With a mean-field microkinetic model on RPBE//rev-vdW-DF2 (worse than guessing on published processes), we obtain for thermal-mode ALD Mo on Mo(110) (precursor: Mo(CO)6, co-reactant: (CH3)2NNH2) (doses: 10 Pa for 2 s then 100 Pa for 10 s, with 5 s purges) (remark: this model missed its lab check; the model has no sink for the precursor's carbon, so any that stays limits growth; saturation is unsure, as dense layers rebuild the surface; unlimited, CVD-like growth from an endless supply of gas, with solid C favoured) a net areal density of Mo atoms added per cycle at 100 °C of 170 atoms/nm² and a net areal density of Mo atoms added per cycle at 400 °C of 690 atoms/nm².
Calculations on thermal MoSi2 ALD on Si-terminated hexagonal MoSi2(10-11) using a MoBr4/SiH3Cl pulse sequence (doses: 10 Pa for 2 s then 100 Pa for 10 s, with 5 s purges) with a mean-field microkinetic model on r2SCAN+rVV10//rev-vdW-DF2 (worse than guessing on published processes) (remark: this model missed its lab check; growth from the precursor alone may be false; some by-products' volatility is assumed; saturation is unsure, as dense layers rebuild the surface; self-limited growth, off the film's composition; the amount may depend on the film's assumed reach) yield a net areal density of Mo atoms added per cycle at 300 °C of 1.7 atoms/nm² and a net areal density of Si atoms added per cycle at 300 °C of 2.0 atoms/nm².